DFT results

1. silver thioaluminate in Pna2_1, uniaxial strain ∥ [001]: +3%, transverse dimensions constant: HSE calculated Eg (direct) 3.147 eV, E(ε) − E(0) 6.841 meV/atom, uniaxial stress σ (positive in tension) 3.357 GPa [measured: unstrained AgAlS2 (chalcopyrite, I-42d): band gap = 3.13 eV]